DFT results

interstitial hydrogen near the interface of amorphous SiO<sub>2</sub> on (010) β-Ga<sub>2</sub>O<sub>3</sub>, 0.0 Å into the β-Ga2O3 from interface 2, bonded to 1 O at charge +1, bonded to 1 Ga at charge -1 / HISS (remark: one site in one model; a metastable level in HSE06; the H stays a proton, with its electrons on the stack's own atoms; the same calculation in HSE06 missed its lab check) / transition level above valence band of β-Ga2O3 (+1/0) 5.19 eV / transition level above valence band of β-Ga2O3 (0/-1) 4.90 eV
interstitial O near the interface of amorphous Al2O3 on β-Ga2O3(-201), 0.7 Å into the β-Ga2O3 from interface 1, bonded to 1 Al + 1 Ga + 1 O at charge +1, bonded to 3 Al at charge -2 / HSE (remark: one site in one model; this method missed its lab check) / transition level above valence band of β-Ga2O3 (+1/0) 1.29 eV / transition level below conduction band of β-Ga2O3 (+1/0) 2.91 eV / transition level above valence band of amorphous Al2O3 (+1/0) 0.60 eV / transition level below conduction band of amorphous Al2O3 (+1/0) 4.83 eV